The reaction B(C2H5)3(g) → B(C2H5)2* + C2H5* (dissociative adsorption; B(C2H5)2 goes to the Ga adatom and C2H5 to the Ga rest atom) at an adatom and the nearest rest atom (bare Ga and bare Ga) on clean GaN(0001)-2×2 with Ga adatoms (1.05 nm² cell) was studied in r2SCAN+rVV10, where its Bader charge of the reacting B atom at the transition state equals 1.15 e and its Bader charge of the reacting C atom at the transition state equals -0.61 e.
Within r2SCAN with a full core hole, an O atom (neighbours Zn at 2.06 Å (which has 5 O), In at 2.15 Å (5 O), In at 2.24 Å (6 O), In at 2.40 Å (5 O); 3.84 Å from the defect) at an O vacancy (charge 0; the missing O was bonded to 4 In; nearest metals In at 1.8 Å, In at 2.0 Å, In at 2.8 Å, In at 2.8 Å and In at 3.7 Å) in In-Zn-O in the amorphous phase (In:Zn at. ratio 5:1) (1 eV broadening applied, energy calibrant: measured ZnO peak) (remark: such values missed their lab check; a learned potential made the glass; the structure isn't a minimum in HSE06; it may ionize in a larger cell; includes a lasting rearrangement of the glass) is found to have an onset of the O K-edge absorption (where the cross-section reaches 0.25 Mb) of 531.33 eV, a centroid of the O K-edge absorption (over 528 to 548 eV) of 538.26 eV, a peak energy of the O K-edge absorption (1st of 3 peaks) of 532.7 eV, a peak energy of the O K-edge absorption (2nd of 3 peaks) of 534.3 eV and a peak energy of the O K-edge absorption (3rd of 3 peaks) of 535.9 eV.
Within PW6B95-D3(BJ)//ωB97X-D3(BJ), the homogeneous gas reaction Al(CH3)3 + O → Al(CH2)(CH3)2 + OH (abstraction by O) (remark: the same calculation in ωB97M-V missed its lab check on activation energies; the saddle lies below the separated products) is found to have an activation enthalpy at 298 K (from separated reactants, triplet path) of -113.6 kJ/mol.
Within r2SCAN+rVV10//rev-vdW-DF2, the Si2H6* → SiH3SiH2* + H* step on Ni/Si-terminated NiSi(111) carrying 0.6 preadsorbed 1,4-diisopropyl-1,4-diazabutadiene (iPr-dad) ligands per nm² (1.54 nm² cell, iPr-dad: 1,4-diisopropyl-1,4-diazabutadiene) (remark: the same calculation in rev-vdW-DF2 missed its lab check on clean surfaces' barriers; the clean surface's value is doubtful; the clean surface's cell may differ in width) is found to have an energy of the transition state less that on the clean surface, both relative to the gas of 0.10 eV.
Cu on Zn's site next to Sn on Zn's site in wurtzite ZnO [P63mc] (charge +2, spin 1/2, about C1 symmetry, nucleus: Cu with 4 O at 1.89 to 2.30 Å, part of the defect and with the most spin) was studied in PBEsol on HSE06 geometries (remark: transition-metal guests' couplings missed their lab check; much of the isotropic part may be the PAW potential's error; the orbital term is left out, and may be large), where its isotropic ⁶³Cu hyperfine coupling a equals -172 MHz.
Within HSE06, a carbon atom occupying an oxygen lattice site neighboring a hafnium atom occupying a silicon lattice site in low quartz (SiO2) (ground-state structure at each charge state q) (remark: the pair may not be bound; not checked against measurements) is found to have a relaxation volume (charge 0) of 33.1 Å³.
Within r2SCAN, bulk ZnSe (F-43m) in which 3.12% of the selenium sites are occupied by arsenic (impurity density 6.9×10²⁰ cm⁻³) (regularly spaced neutral dopants, constrained to the pristine r2SCAN cell) (remark: the same calculation in HSE06 missed its lab check) is found to have a change from spin-orbit coupling in the optical effective mass (undoped host with as many holes in rigid bands) of 22 %.
Within ωB97X-D3(BJ), gaseous WCp2Cl2 is found to have a dipole moment of 6.63 D.
K1 O3 Ta1 [Pm-3m] (cubic perovskite phase, loaded in tension along [111] under uniaxial-stress conditions) was studied in r2SCAN (remark: run without spin, though a magnetic state lies lower at the highest stress; past the first instability in r2SCAN), where its transverse strain (perpendicular to the load and to [1-10], at 15% tensile strain) equals -3.6 %, its transverse strain (perpendicular to the load and to [1-10], at 17.5% tensile strain) equals -4.0 %, its transverse strain (perpendicular to the load and to [1-10], at 20% tensile strain) equals -4.5 %, its transverse strain (perpendicular to the load and to [1-10], at 22.5% tensile strain) equals -4.8 %, its transverse strain (perpendicular to the load and to [1-10], at 25% tensile strain) equals -5.2 % and its transverse strain (perpendicular to the load and to [1-10], at 27.5% tensile strain) equals -5.4 %.
A technetium atom occupying a zirconium lattice site in monoclinic ZrO2 [P2_1/c] (μ_tot(q = +3) = 0 μB, μ_tot(q = +2) = 1 μB) was studied in DD-r2SCAN (remark: the host also self-traps holes; such values missed their lab check), where its vertical photoionization energy (hole release from charge +3) equals 1.82 eV.
Within LDA on r2SCAN+rVV10 geometries, a wurtzite Al0.67Sc0.33N(0001) capacitor with short-circuited Mo(110) electrodes (8 cation planes thick, ordered alloy with zigzag chains of the rarer cation, bcc Mo strained to fit the film, abrupt single-domain model, with 1/3 N removed for each outermost cation at its top interface, polarized away from the top interface) (remark: not checked against measurements) is found to have a shift of the top interface's electron barrier from the stoichiometric interface's of -0.21 eV.
Within r2SCAN, Ag at the Σ13 (431)[-111] symmetric tilt grain boundary in fcc Cu (substituting for Cu, 1.02 solute atoms per nm²) is found to have a shortest Ag-Cu distance of 2.59 Å, a Bader charge of the Ag solute of -0.07 e and an expansion normal to the boundary, relative to the clean one of 0.05 Å.
Within LAK on r2SCAN geometries, an O atom (bonded to 2 In and 2 Zn; 3.06 Å from the defect) at an O vacancy with one H 3.6 Å away (charge -1; as H on metal; the missing O was bonded to 1 In, 2 Ga and 1 Zn; the metals nearest to the vacant site are Ga at 1.3 Å, In at 1.7 Å, Zn at 2.7 Å, Ga at 3.1 Å and Zn at 3.3 Å) in amorphous indium gallium zinc oxide with an atomic ratio of In:Ga:Zn = 2:1:3 (remark: such values missed their lab check; a learned potential made the glass; metals trap two of the electrons, and in HSE06 such forms are almost never as stable as charge +1; the sign means little, as η is near 1) is found to have a quadrupole coupling C_Q of ¹⁷O of -1.94 MHz.
Within LAK on r2SCAN geometries, a Zn atom (bonded to 4 O; 3.47 Å from the defect) at an O vacancy holding one H (charge +1; as H on metal; the missing O was bonded to 2 In and 2 Ga; nearest metals Ga at 1.9 Å, Ga at 2.2 Å, In at 2.4 Å, In at 2.4 Å and Zn at 3.5 Å) in amorphous indium gallium zinc oxide with an atomic ratio of In:Ga:Zn = 2:3:1 (remark: such values missed their lab check; a learned potential made the glass) is found to have a quadrupole coupling C_Q of ⁶⁷Zn of 26.5 MHz.
substitutional Sb on the Se site in freestanding 1T-ZrSe2 monolayer was studied in r2SCAN+rVV10 (remark: not checked against measurements), where its formation energy when neutral (from solid Sb and solid Se) equals 2.91 eV.
An O atom (bonded to 3 In; 3.47 Å from the defect) at an O vacancy with one H 2.6 Å away (charge -1; as H on metal; the missing O was bonded to 2 In and 2 Zn; the metals nearest to the vacant site are Zn at 1.6 Å, In at 1.9 Å, In at 2.1 Å, Zn at 2.5 Å and Zn at 3.5 Å) in amorphous indium gallium zinc oxide with an atomic ratio of In:Ga:Zn = 2:1:1 was studied in r2SCAN (remark: not checked against measurements; a learned potential made the glass; metals trap two of the electrons, and in HSE06 such forms are almost never as stable as charge +1; without the cell's charged background, about 0.2 eV higher per unit of positive charge; with the core hole its sign may differ), where its initial-state O 1s binding-energy shift (relative to its element's mean in the defect-free film) equals -0.30 eV and its initial-state O 1s binding-energy shift (relative to the same atom without the defect) equals 0.13 eV.
Within rev-vdW-DF2, an adlayer of atomic O on Al-terminated NiAl(100) (1.0 nm² cell) (remark: not checked against measurements; the surface itself rearranges; lies above a mixture of thinner and denser layers in rev-vdW-DF2; may be far too high, as forms that rebuild the surface were set aside) is found to have a mean formation energy per adsorbate (9.0 per nm², against O2(g)) of -4.55 eV and a mean formation energy per adsorbate (10.0 per nm², against O2(g)) of -4.47 eV.
Within a mean-field microkinetic model on rev-vdW-DF2 (worse than guessing on published processes), thermal ALD of MoSi2 on Si-terminated hexagonal MoSi2(10-11) from Mo(C6H6)2, then SiH3CH3 (doses: 10 Pa for 2 s then 100 Pa for 10 s, with 5 s purges) (remark: this model missed its lab check; the model has no sink for the precursor's carbon, so any that stays limits growth; no growth of MoSi2, with solid SiC favoured; that may be false, as this functional puts deposition too far uphill; the lack of growth may be false, as a ligand can't leave in the model) is found to have a net Mo growth per cycle (100 °C) of 0.00 atoms/nm² and a net Si growth per cycle (100 °C) of 0.00 atoms/nm².
Within LAK on r2SCAN geometries, an In atom (neighbours O at 2.03, 2.13, 2.15, 2.20 and 2.21 Å; nearest metal Ga at 2.96 Å; 4.95 Å from the defect) at an O vacancy holding one H (charge 0; as H on metal; the missing O was bonded to 1 In, 1 Ga and 1 Zn; nearest metals Ga at 2.1 Å, Zn at 2.2 Å, In at 2.5 Å, Zn at 3.0 Å and Zn at 3.5 Å) in amorphous indium gallium zinc oxide with an atomic ratio of In:Ga:Zn = 4:2:3 (remark: not checked against measurements; a learned potential made the glass; it may ionize in a larger cell; the isotropic part lacks core polarization; this form is never the stable one in HSE06) is found to have an isotropic ¹¹⁵In hyperfine coupling of 121 MHz, a principal ¹¹⁵In hyperfine value (smallest in size) of 112 MHz, a principal ¹¹⁵In hyperfine value (middle in size) of 112 MHz and a principal ¹¹⁵In hyperfine value (largest in size) of 140 MHz.
Hf on C's site in C [Fd-3m] (charge +1, spin 1/2, about Cs symmetry, nucleus: C with 3 C at 1.46 to 1.53 Å and 1 Hf at 1.89 Å, with the most spin, mean of 2 alike) was studied in r2SCAN on HSE06 geometries, where its net spin on the atom (in its Voronoi cell) equals 0.229 electrons.
A Ge dangling bond (backed by three O) (charge 0; spin moment 1 μB; 3.6 Å into the amorphous GeO2 from the interface; nearest its centre are Ge at 0.0 Å, O at 1.7 Å and O at 1.8 Å) in a stack of GeO2 on (001)-oriented Ge was studied in PBEsol on HSE06 geometries (remark: atoms' shifts narrowly missed their lab check; one small model of the interface), where its initial-state O 1s binding-energy shift caused by the defect (mean over 2 atoms 4.0 Å from the defect's centre) equals 0.01 eV.
single Y atom on free-standing monolayer 1H-MoSe2 with a V_MoSe6 vacancy complex (one Mo and its six Se neighbours missing) was studied in HSE06+rVV10 on r2SCAN+rVV10 geometries (remark: the same calculation in r2SCAN+rVV10 missed its lab check; the empty opening is metastable), where its binding energy (at its deepest site, against the free atom, positive if bound) equals 7.88 eV, its energy relative to the free atom (at the transition state for passing through) equals -7.71 eV, its energy relative to an adatom on the pristine sheet (at its deepest site) equals -5.80 eV and its energy relative to an adatom on the pristine sheet (at the transition state for passing through) equals -5.63 eV.
the reaction Al(hfac)(CH3)* → Al(hfac)* + CH3* on Al/Cu-terminated θ-CuAl2(101) (hfac: hexafluoroacetylacetonate) was studied in r2SCAN+rVV10//rev-vdW-DF2 (remark: the same calculation in rev-vdW-DF2 missed its lab check), where its activation barrier from the adsorbed reactant equals 0.78 eV.
Within r2SCAN+rVV10, a single Co adatom on Al(111) with Ir in a quarter of its top layer (remark: a lower site may have been missed; the adatom is metastable, as it's lower once it enters or rearranges the surface; the added element's arrangement is assumed) is found to have a distance to the nearest Al atom (at its lowest site) of 2.42 Å, a height above the clean surface's outermost atom (at its lowest site) of 1.73 Å and a magnitude of its Hirshfeld spin moment (at its lowest site) of 2.03 μB.
Within r2SCAN, a Ga atom (bonded to 4 O; 3.68 Å from the defect) at an O vacancy holding one H (charge -1; as H on metal; the missing O was bonded to 3 In and 1 Ga; nearest metals In at 2.1 Å, In at 2.2 Å, Ga at 2.5 Å, In at 2.7 Å and In at 3.6 Å) in In-Ga-O in the amorphous phase (In:Ga at. ratio 3:1) (remark: such values missed their lab check; a learned potential made the glass; it may ionize in a larger cell; metals trap two of the electrons, and in HSE06 such forms are almost never as stable as charge +1) is found to have a quadrupole coupling C_Q of ⁷¹Ga of 17.5 MHz and a field-gradient asymmetry η of 0.16.
An N atom (bonded to 2 C and Si, and to W of the surface) of intact adsorbed SiMe3(NEt2) on clean (110) surface of tungsten (θ = 0.88 nm⁻²) was studied in RPBE ΔSCF on r2SCAN+rVV10 geometries (remark: its lab check passed, but had no case like this), where its core-level N 1s binding energy (from the Fermi level, calibrated to one measured line) equals 399.32 eV.
Within r2SCAN+rVV10//rev-vdW-DF2, the reaction Ti(N(CH3)2)3(Cp)* → Ti(CH3NCH2)(N(CH3)2)2(Cp)* + H* on Si-terminated C49-TiSi2(021) (axes a < c < b) (remark: this method puts whole depositions too far uphill) is found to have a reaction energy (each species adsorbed separately) of -0.43 eV.
a bilayer of SnSSe (S-Sn-Se from the bottom) in AbC AcB stacking (stacking order: bottom → top, anions: uppercase) was studied in r2SCAN+rVV10 (remark: not checked against measurements), where its calculated band gap equals 1.0 eV.
N on O's site next to Sb on Sn's site in rutile SnO2 [P42/mnm] (charge +1, spin 1/2, about Cs symmetry, nucleus: O with 3 Sn at 2.06 to 2.08 Å, 2.94 Å from the atom with the most spin, mean of 2 alike) was studied in DD-PBE0 on HSE06 geometries, where its isotropic ¹⁷O hyperfine coupling a equals -1.75 MHz, its axial ¹⁷O hyperfine coupling b (A∥ = a + 2b) equals -2.43 MHz, its quadrupole coupling eQVzz/h of ¹⁷O equals 6.56 MHz and its net spin on the atom (in its Voronoi cell) equals 0.012 electrons.
Within HSE06, a hafnium atom occupying an aluminum lattice site neighboring a nitrogen vacancy defect in 2H-AlN (μ_tot(q = +1) = 1 μB, μ_tot(q = 0) = 2 μB) (remark: from an extrapolated curve; such barriers missed their lab check, and real ones can be far lower) is found to have a classical capture barrier from the configuration-coordinate curves (hole capture at charge 0) of 2.46 eV.
An ordered monolayer of the carboxylic acid C5H10O2 (R-COOH → RCOO* + ½ H2, R = butyl) on (111) face of bare palladium (molecular coverage 5.09 nm⁻², 1 per periodic cell) was studied in rev-vdW-DF2 (remark: not checked against measurements; r2SCAN+rVV10's magnetism here may be an artefact), where its reaction energy per molecule (from the uncoated surface and the gas, negative if favourable) equals -0.54 eV, its reaction energy per area (from the uncoated surface and the gas, negative if favourable) equals -2.8 eV/nm² and its work function of the uncoated surface equals 5.57 eV.
the second transition state in the aqueous oxidation of the Ge-Si bond of Ge(OH)3-SiH3 (a cluster model of SiGe) by peracetic acid with HF (3 further explicit waters, etchant at 1 mol/L, its parts already together, multistep oxidation; at this point: Si-F forms and Ge-F breaks) was studied in B3LYP-D4/C-PCM, where its Ge-Si distance (bond to the leaving group) equals 2.384 Å and its magnitude of the imaginary frequency equals 118 cm-1.